- HfSe (P-6m2, hexagonal): BEEF-vdW cell volume per atom 19.6 A^3/atom
- Ga4BAs5 (R3m, rhombohedral), +0.5% uniaxial strain along [11-20]: PBEsol cell volume per atom 20.9 A^3/atom
- Pt5IrNb2 (I4/mmm, tetragonal): HISS cell volume per atom 15.2 A^3/atom
- Ag2HgSiSe3Te (Cm), +0.75% biaxial strain in the (001) plane: PBEsol cell volume per atom 26.4 A^3/atom
- W3Ti2N5 (P-6m2, hexagonal): SCAN cell volume per atom 9.9 A^3/atom
- V2S3 (vanadium(III) sulfide) (R-3c, rhombohedral), at 4 GPa: r2SCAN cell volume per atom 15.1 A^3/atom
- Cu2BeBrCl3 (Cm, monoclinic), -0.8% biaxial strain in the (010) plane: GFN1-xTB (tight binding) cell volume per atom 22.1 A^3/atom
- Na2TaBiO6 (R3), +1.6% biaxial strain in the (10-10) plane: MACE-MPA-0 (machine-learned potential) (remark: doubtful) cell volume per atom 13.3 A^3/atom
- MgCuPdAu (Pmmm): LDA cell volume per atom 14.3 A^3/atom
- In3AlN4 (P-43m): PBEsol cell volume per atom 14.0 A^3/atom
- ordered Si0.5Ge0.125Sn0.375 (Cmm2, orthorhombic): LDA cell volume per atom 24.4 A^3/atom
- ordered In2Sb0.5As2.5 (Imm2, orthorhombic): r2SCAN cell volume per atom 29.8 A^3/atom
- TaW3Mo4 (Pmmm), -1.5% biaxial strain in the (100) plane: EAM (force field) cell volume per atom 15.8 A^3/atom
- SrBaNBr (R-3m): LDA cell volume per atom 25.1 A^3/atom
- TaRuIrCo (Pmmm): SOGGA cell volume per atom 13.5 A^3/atom
- LaBiScAlO6 (R3): HSE06 cell volume per atom 12.1 A^3/atom